When Hg substituting for Ga in RuCoGaGe (F-43m) (1 in 8) is calculated with DFT-PBEsol, the substitution energy E_sub is 2.0 eV.
We ran DFT-PBEsol on P substituting for Si (site 4 of 6) in Si11C (P-4m2) (1 in 44) and found that its N(E) within ~0.4 eV of EF is 0.131 states/eV per atom.
We ran r2SCAN+D3(BJ)-ATM on a neutral In vacancy (site 2 of 3) in Ca2RhIn8 (P4/mmm) (33-atom cell, from the pure elements) and found that its defect formation enthalpy ΔHf is 1.1 eV.
When the neutral N self-interstitial (N_{i}) in orthorhombic ZnGa2SnN4 (Pmm2, orthorhombic) (32-atom host supercell) is calculated with HISS, the calculated E_LUMO − E_HOMO is 1.118 eV, the total magnetization of the cell is 1 Bohr magnetons and the maximum local spin moment is 0.243 Bohr magnetons.
We ran SOGGA11 on vanadium-site Sn (Sn_{V}) in tetragonal VW2B2 (P4/mbm, tetragonal) (1 out of 6) (remark: doubtful: it includes the strain energy of another functional's geometry) and found that its substitution energy E_sub is 4.0 eV.
We ran SevenNet-0 (machine-learned potential) on the rhombohedral Sc3S2(0001) surface (R-3c, rhombohedral) (8.8-Å-thick slab) and found that its specific surface energy is 0.8 J/m2.
When a neutral N interstitial in Ta4CN (C2/m) (36-atom cell, from the pure elements) is calculated with DFT-PBEsol, the defect formation enthalpy ΔHf is -1.3 eV.
We ran hybrid DFT (HSE06) on the hexagonal MnMoP2(11-20) surface (P6_3/mmc, hexagonal) (6.4-Å-thick slab) (remark: doubtful) and found that its work function φ is 4.7 eV.
We ran HSE06+D3(BJ) on a sheet of Sb6Se4Te5 (C2/m) (2 layers) and found that its IP is 5.0 eV.
When a neutral Ga-on-V antisite in VCuGa2 (P4/mmm) (32-atom cell, from the pure elements) is calculated with r2SCAN+SOC, the defect formation enthalpy ΔHf is 2.7 eV.
When a neutral Co-on-Al antisite in HfCo2Al (Fm-3m) (32-atom cell) is calculated with r2SCAN+rVV10, the N(E) within ~0.4 eV of EF is 0.457 states/eV per atom, the spin polarization near EF is 37.18 %, the total magnetization of the cell is 10.46 Bohr magnetons and the maximum local spin moment is 1.972 Bohr magnetons.
When the monoclinic NbVC(010) surface (C2/m, monoclinic) (4.5-Å-thick slab) is calculated with DFT-PBEsol, the work function φ is 3.6 eV.